Crystal	Case	Functional	Remark	Segregation energy of Ba from the film's middle, negative if favorable [eV per Ba]
polar o-phase (Pca21) ZrO2 (001) film with 6 layers of metal ions and vacuum on both sides	polar axis c, 1×2 cell, with 2 × (OH⁻ added on the positive face and H⁺ added on the negative face), doped with 1 Ba for Zr and 1 O vacancy per 53 Å² cell, dopants in the outermost cation layer at the polarization's positive face	r2SCAN on r2SCAN+rVV10 geometries	the same calculation in r2SCAN+rVV10 missed its lab check; includes a lasting rearrangement of the host	-2.184